DFT results

Task: estimate the r²SCAN result for HfAuAl (space group F-43m).
Answer: average volume per atom 20.2 Å3/atom

Q: What does r2SCAN+D3(BJ) give for Na2PbOTe (space group P4/mmm) (remark: doubtful: it includes the strain energy of another functional's geometry)?
A: The E_form is -1.18 eV/atom.

Q: What does PBEsol give for TlKHgTe (space group F-43m) (remark: without LO-TO splitting)?
A: The highest Γ-point phonon frequency is 122 cm-1.

Task: estimate the HSE06 result for Pt3Se4Te2 (space group P-3m1).
Answer: theoretical band-gap energy 0.00 eV